Calculated properties

formula & symmetry & case & theory & remark & result \\
\hline
VO(AsO4) & Pnma & (101) surface, ending in O over V & r²SCAN & - & outer atoms move out from slab middle (O) -0.06 Å \\
Mg$_{14}$CoMnO$_{16}$ & P4/mmm & neutral O monovacancy (VO), Wyckoff position 1a at (0, 0, 0), O-rich limit & r2SCAN+U & - & change of net moment 0.0 μB \\
orthorhombic TiNiSi & - & dilute Zn dopant & r²SCAN & it replaces Si & heat of solution at saturation 0.48 eV; change of volume 2.4 Å³ per solute atom \\
AgAlSiSe4 & I-4 & Si on Al's site, in the growth that favours it most & r2SCAN+rVV10 with HSE06 band edges & further charges may be stable & formation energy with Fermi level at valence band top (charge +1) -0.64 eV; formation energy with Fermi level at valence band top (charge 0) 1.49 eV; formation energy with Fermi level at valence band top (charge -1) 3.52 eV; formation energy with Fermi level at valence band top (charge -2) 6.76 eV; formation energy with Fermi level at valence band top (charge -3) 9.94 eV \\
Ca3Sn2O7 & Cmc21 & (010) surface, ending in 4 O over 3 O & r²SCAN & - & outer atoms move out from slab middle (O) -0.18 Å \\
Zr$_4$Al$_3$C$_6$(10-10) surface & P6$_3$/mmc & top layer a half layer of Zr$_4$C$_2$, then Zr$_2$Al$_3$C$_5$ & r²SCAN & - & surface energy 3.19 J/m2 \\
ZnIn$_2$Te$_3$Se & P1 & Zn monovacancy (VZn) & HSE & further charges may be stable & transition level above valence band (-1/-2) 0.79 eV; transition level below conduction band (-1/-2) 0.86 eV \\
Sr(SCN)2 & C2/c & Si on N's site & r2SCAN with HSE06 band edges & - & zero phonon line (electron capture at charge 0) 1.97 eV; relaxation energy (electron capture at charge 0) 0.59 eV; mean phonon energy (electron capture at charge 0) 56 meV; classical barrier to nonradiative capture (electron capture at charge 0) 0.81 eV; emission peak if radiative (electron capture at charge 0) 1.38 eV; emission width at 300 K (electron capture at charge 0) 0.48 eV \\
alpha-germanium nitride & - & Ge on the N site (GeN), direct coordinates 0.0 0.68 0.04, Wyckoff symbol 6c & HSE & further charges may be stable & transition level above valence band (+3/+1) 1.62 eV; transition level below conduction band (+3/+1) 2.17 eV; transition level above valence band (+1/-1) 2.01 eV; transition level below conduction band (+1/-1) 1.79 eV \\
MnCoGa2 & P4/mmm & (100) surface, ending in half a plane of Ga over MnCo & r²SCAN & - & work function 4.42 eV \\
zirconium molybdate & C2/m & O monovacancy (VO), Wyck. 4i, x/a = 0.16, y/b = 0, z/c = 0.28 & DD-RSH-CAM & further charges may be stable & transition level above valence band (+2/+1) 4.24 eV; transition level below conduction band (+2/+1) 1.68 eV \\
silver aluminum selenide(01-15) surface & R-3m & top layer a half layer of Ag, then Se, from the bulk band edges & r²SCAN & - & electron affinity 4.56 eV \\